First-principles data

Y₄AgSe₃ (space group Cmmm, #65) by r2SCAN+rVV10 -> bulk modulus 77 GPa
Ti₂Ga (space group P6₃/mmc, #194) by DFT (r2SCAN) -> bulk modulus 119 GPa
Ca₂PdZn₂ (space group Immm, #71) by r2SCAN+rVV10 -> bulk modulus 55 GPa
MnGa (space group P2₁, #4) by DFT (r2SCAN) -> bulk modulus 77 GPa
FeCo₅ (space group Cmmm, #65) by DFT (r2SCAN) -> bulk modulus 205 GPa
CaLa₃₁ (space group Pm3̄m, #221) by DFT (r2SCAN) -> bulk modulus 20 GPa
Ag8Cu8Hg8FeGe7S32 (space group I-4) by DFT (r2SCAN) -> bulk modulus 68 GPa
Ni7RhSi16 (space group Fm-3m) by DFT (r2SCAN) -> bulk modulus 164 GPa
CaPtAl₃ (space group I4mm, #107) by DFT (r2SCAN) -> bulk modulus 86 GPa
Li2SnS3 (space group C2/c) by r2SCAN+rVV10 -> bulk modulus 48 GPa
PdCu (space group I41/amd) by DFT (r2SCAN) -> bulk modulus 173 GPa
NbRu₂Be (space group Fm3̄m, #225) by DFT (r2SCAN) -> bulk modulus 241 GPa